DFT results

HSE06 ΔSCF on r²SCAN+rVV10 geometries run on fluorinated m-HfO2(-111) at a coverage of 18.3 F atoms nm⁻², O atom (bonded to H and C, and to Hf of the surface; donating an H bond to F) of intact adsorbed EtOH, coverage 0.76 × 10¹⁴ cm⁻² (remark: its lab check passed, but had no case like this; the surface is metastable, as it has a lower form; a bond of the surface opens) finished: O 1s binding energy (referenced to the vacuum level of the adsorbate-free surface, calibrated to one measured line) = 539.83 eV, O 1s relative binding energy (substrate line set to zero) = 1.88 eV